| crystal | space group | case | theory | E_vac − E_CBM [eV] |
|---|---|---|---|---|
| BaCaF4 | R-3m | (11-20) surface, 6.2 Å film | optB88-vdW | 1.2 |